AuSbSr (No. 187) by AM05 -> wavenumber of the lowest-lying optical phonon at the Brillouin zone centre (negative if imaginary) 28.17 cm⁻¹
ordered Ba0.5Sr0.5F (No. 166), +1.5% isotropic strain within the (0001) plane by r2SCAN -> wavenumber of the lowest-lying optical phonon at the Brillouin zone centre (negative if imaginary) 74.55 cm⁻¹
half-Heusler IrSnTa by HSE06 -> wavenumber of the lowest-lying optical phonon at the Brillouin zone centre (negative if imaginary) 162.5 cm⁻¹
CGeSi (No. 44), uniaxial [100] strain of -1.5% by r2SCAN -> wavenumber of the lowest-lying optical phonon at the Brillouin zone centre (negative if imaginary) 132.5 cm⁻¹
tetragonal scheelite BiVO4 (I41/a), -1% uniaxial strain along [001] by r2SCAN -> wavenumber of the lowest-lying optical phonon at the Brillouin zone centre (negative if imaginary) 58.81 cm⁻¹, mean electronic dielectric constant ε∞ 6.495, long-wavelength index of refraction (isotropic average) 2.549, double refraction (ne − no) -0.198; vs measured: unstrained BiVO4 (phase not stated): refractive index = 2.45 (at 670 nm, mean index)
TiTaMo2 (Pmmm) by HSE06 -> wavenumber of the lowest-lying optical phonon at the Brillouin zone centre (negative if imaginary) 141.9 cm⁻¹
L10 FeNi (No. 123), under biaxial strain of +1.5% in the (110) plane, other dimensions fixed by PBEsol -> wavenumber of the lowest-lying optical phonon at the Brillouin zone centre (negative if imaginary) 198.3 cm⁻¹
BaCu2GeS4 (P3121), at 2 GPa by PBEsol -> wavenumber of the lowest-lying optical phonon at the Brillouin zone centre (negative if imaginary) 47.49 cm⁻¹
zinc telluride (ZnTe), shear strain of +3% between the [001] and [110] directions by r2SCAN -> wavenumber of the lowest-lying optical phonon at the Brillouin zone centre (negative if imaginary) 173.0 cm⁻¹, mean electronic dielectric constant ε∞ 7.863, long-wavelength index of refraction (isotropic average) 2.804; vs measured: unstrained ZnTe (sphalerite, F-43m): electronic permittivity = 7.28; unstrained ZnTe (zincblende, F-43m): refractive index = 2.72 (at 2870 nm)
titanium nitride (TiN), +2% isotropic strain within the (111) plane by LDA -> wavenumber of the lowest-lying optical phonon at the Brillouin zone centre (negative if imaginary) 518.7 cm⁻¹
L12 Pd3Ti, +1% isotropic strain within the (001) plane by PBEsol -> wavenumber of the lowest-lying optical phonon at the Brillouin zone centre (negative if imaginary) 134.9 cm⁻¹
ordered Mg0.5Cd0.5Te (No. 115) by PBEsol -> wavenumber of the lowest-lying optical phonon at the Brillouin zone centre (negative if imaginary) 42.62 cm⁻¹, isotropic average of the lattice thermal conductivity tensor at 300 K 4.894 W/(m K), phonon thermal conductivity κph in the plane normal to c at 300 K 5.021 W/(m K), lattice thermal conductivity in the c direction at 300 K 4.641 W/(m K), directionally averaged lattice thermal conductivity at 300 K without isotope scattering 4.985 W/(m K)
Al5As3Bi3In (No. 156) by PBEsol -> wavenumber of the lowest-lying optical phonon at the Brillouin zone centre (negative if imaginary) 24.81 cm⁻¹, isotropic average of the lattice thermal conductivity tensor at 300 K 9.674 W/(m K), phonon thermal conductivity κph in the plane normal to c at 300 K 11.40 W/(m K), directionally averaged lattice thermal conductivity at 300 K without isotope scattering 9.675 W/(m K)
AlGaN2Sc6 (No. 225) by HSE06 -> wavenumber of the lowest-lying optical phonon at the Brillouin zone centre (negative if imaginary) 112.9 cm⁻¹
Pt8Ta (No. 139), uniaxial [100] strain of -1.6% by PET-OMat-S (machine-learned potential) -> wavenumber of the lowest-lying optical phonon at the Brillouin zone centre (negative if imaginary) 95.62 cm⁻¹
BaF6Pb2 (No. 71), under 7.5 GPa pressure by PBEsol -> wavenumber of the lowest-lying optical phonon at the Brillouin zone centre (negative if imaginary) 62.75 cm⁻¹, mean electronic dielectric constant ε∞ 3.146, long-wavelength index of refraction (isotropic average) 1.774
ordered InP0.75As0.25 (No. 156), uniaxial [0001] strain of +2.4% by PBEsol -> wavenumber of the lowest-lying optical phonon at the Brillouin zone centre (negative if imaginary) 39.05 cm⁻¹
Ru3V2Zn (No. 123) by PET-MAD-S 1.6 (machine-learned potential) -> wavenumber of the lowest-lying optical phonon at the Brillouin zone centre (negative if imaginary) 94.40 cm⁻¹
K2Cd2F4BrCl (I4mm) by SevenNet-0 (machine-learned potential) -> wavenumber of the lowest-lying optical phonon at the Brillouin zone centre (negative if imaginary) 48.71 cm⁻¹
ClH2Se (No. 1), under 4 GPa pressure by r2SCAN+D3(BJ) -> wavenumber of the lowest-lying optical phonon at the Brillouin zone centre (negative if imaginary) 36.72 cm⁻¹
Co4P4SeS3 (R3), +1.2% biaxial strain in the (10-10) plane by r2SCAN -> wavenumber of the lowest-lying optical phonon at the Brillouin zone centre (negative if imaginary) 183.8 cm⁻¹, mean electronic dielectric constant ε∞ 17.80, long-wavelength index of refraction (isotropic average) 4.219
AuH2Li (No. 166), uniaxial [11-20] strain of -2% by LDA -> wavenumber of the lowest-lying optical phonon at the Brillouin zone centre (negative if imaginary) 240.4 cm⁻¹
SrPdTe (F-43m), on the lattice of CaPdTe by rVV10 -> wavenumber of the lowest-lying optical phonon at the Brillouin zone centre (negative if imaginary) 106.2 cm⁻¹
HgZnS2 (Pmn21) by PBEsol -> wavenumber of the lowest-lying optical phonon at the Brillouin zone centre (negative if imaginary) 25.36 cm⁻¹
Br6GeInRb (No. 149) by r2SCAN -> wavenumber of the lowest-lying optical phonon at the Brillouin zone centre (negative if imaginary) 15.98 cm⁻¹, mean electronic dielectric constant ε∞ 3.374, long-wavelength index of refraction (isotropic average) 1.837
Mo4Nb2W3 (No. 164), -0.5% isotropic strain within the (0001) plane by PBEsol -> wavenumber of the lowest-lying optical phonon at the Brillouin zone centre (negative if imaginary) 117.6 cm⁻¹
CuInZr (No. 194) by PET-OMAD-S (machine-learned potential) -> wavenumber of the lowest-lying optical phonon at the Brillouin zone centre (negative if imaginary) 64.83 cm⁻¹
B2 MnNi, +4.5% [111] uniaxial strain, lateral dimensions fixed by MEAM (force field) -> wavenumber of the lowest-lying optical phonon at the Brillouin zone centre (negative if imaginary) 265.3 cm⁻¹
BeCu2SnSeS3 (P1), at 5 GPa by HSE06 -> wavenumber of the lowest-lying optical phonon at the Brillouin zone centre (negative if imaginary) 69.71 cm⁻¹
B6Mo2Ta3W (No. 5) by r2SCAN -> wavenumber of the lowest-lying optical phonon at the Brillouin zone centre (negative if imaginary) 151.8 cm⁻¹
TaPt6Sn (P4/mmm) by PBEsol -> wavenumber of the lowest-lying optical phonon at the Brillouin zone centre (negative if imaginary) 59.08 cm⁻¹
ClF6K (No. 148), +2.25% [11-20] uniaxial strain, lateral dimensions fixed by PBEsol -> wavenumber of the lowest-lying optical phonon at the Brillouin zone centre (negative if imaginary) 31.02 cm⁻¹, mean electronic dielectric constant ε∞ 2.409, long-wavelength index of refraction (isotropic average) 1.552